Computed values

r²SCAN on r²SCAN+rVV10 geometries run on Si(100)-p(2×2) (clean, buckled dimers), C atom (bonded to H and 2 C, and to Si of the surface) of intact adsorbed RuCp2, 0.85 nm⁻² coverage (remark: partly dissociated, with a bond stretched by over 18%) finished: Bader charge of C (ground state) = -0.59 e, Bader charge of C (with the core hole, counting its charge) = -1.29 e, adsorbate's gain of Bader electrons with the core hole (which overstates the charge transfer) = 0.34
r²SCAN on r²SCAN+rVV10 geometries run on (101) face of alpha-cristobalite SiO₂ carrying 4.9 hydroxyls per square nanometre as single silanols, C atom (in a molecule with no bond to the surface; bonded to H and 2 C) of intact adsorbed acetylacetone (enol), 0.61 nm⁻² coverage finished: Bader charge of C (ground state) = 0.13 e, Bader charge of C (with the core hole, counting its charge) = -1.27 e, adsorbate's gain of Bader electrons with the core hole (which overstates the charge transfer) = 0.08